| Formula | System | Method | Remark | Result |
|---|---|---|---|---|
| elementary step CH3CH2CH2* → CH3CH2CH* + H* on the Al/Cu-terminated η2-CuAl(001) surface, with cell axes ordered b < c < a | - | RPBE//rev-vdW-DF2 | the barrier may be too low, as DFT didn't follow the whole path | forward activation barrier from the adsorbed reactant 1.93 eV |
| unpassivated MgO(100) surface | etch step SOCl2(g) → Cl (on 1 Mg) + SOCl (on 2 Mg and 1 O), with the surface's Mg-O parted (SOCl2 breaking its S-Cl bond), 1.41 nm² cell | r2SCAN+rVV10 | - | pre-reaction highest occupied energy level of the slab with respect to vacuum -5.46 eV; slab LUMO energy vs. vacuum before the reaction step -1.39 eV; Δμ_⊥ per cell (initial surface → TS, outward positive) -1.07 e Å |
| reaction of H2O2 with SnF3–OSn(OH)3 (model compound for SnO2) in water that cleaves the Sn–O linkage but not the reagent's O–O bond | 3 further explicit waters, etchant at 1 mol/L, a path on which the metal first binds the new group | ωB97M-V/SMD//B3LYP-D4 | this method missed its lab check; includes the metal's uptake of water; the metal may hold too few waters; forms with a further bridge, which can be much lower, were left out | free energy of the pre-reaction complex with respect to the isolated reactants at 25 °C -138.0 kJ mol⁻¹; Gibbs free energy change at 25 °C from the separated reactants to transition state 1 (Sn-O bond-forming step) -102.7 kJ mol⁻¹; G(first intermediate) − G(separated reactants) at 25 °C (intermediate with the bond intact and a new non-water group on the metal) -124.2 kJ mol⁻¹; relative Gibbs energy of TS2 (2 H transfers, 25 °C, separated reactants = 0) -92.9 kJ mol⁻¹; relative free energy of the bond-intact second intermediate bearing a new non-aqua ligand on the metal (25 °C, sum of isolated reactants set to zero) -150.0 kJ mol⁻¹; Gibbs free energy change from the isolated reactants to transition state 3 (tin–oxygen bond scission) at 25 °C -93.7 kJ mol⁻¹ |
| reaction 54/13 ZrAl3(s) + Zr(CH3O)(MeCp)2(CH3)(g) → 1/3 Al2O3(s) + 2.949 Al4C3(s) + 67/13 ZrC(s) + 10 H2(g) | - | RPBE//rev-vdW-DF2 | this method missed its lab check, putting depositions too far uphill | electronic reaction energy ΔE_r -0.17 eV; Gibbs reaction energy at 200 °C, all gases at 1 bar each -6.77 eV; Gibbs reaction energy at 300 °C, all gases at 1 bar each -7.64 eV; Gibbs reaction energy at 400 °C, all gases at 1 bar each -8.54 eV |